Simulation summary

| crystal | space group | case | method | result |
|---|---|---|---|---|
| AgAu3Cu2 | C2/m | - | DFT-HSE06 | heat of formation -0.05 eV/atom |
| Au2Ti | I4/mmm | (100) plane strained biaxially by +1.2% | DFT-r2SCAN | calculated band gap 0.00 eV |
| AlIn2P3 | P-3m1 | (0001) plane strained biaxially by -3% | DFT-r2SCAN | ρ × λ parallel to the c axis 15.93 10⁻¹⁶ Ω m²; energy relative to the unstrained structure 18.07 meV per atom; average in-plane stress (tensile positive) -5.159 GPa |
| Cs2SrH4 | I4/mmm | - | WC | effective mass of electrons 0.65 m0 |